Simulation summary

formula	symmetry	case	theory	remark	electron band mass [m₀]
orthorhombic AlInS₃	Cmc2₁	-	r2SCAN+D3(BJ)	-	0.37
alpha-PbO2-type GeO2	Pbcn	-	TASK	-	0.26
monoclinic S₄Se₂TiZr₂	Cm	2D sheet, 1 layer	rVV10	doubtful	0.57
BaSr2Zn3O6	C2	-	DFT (r2SCAN)	-	0.38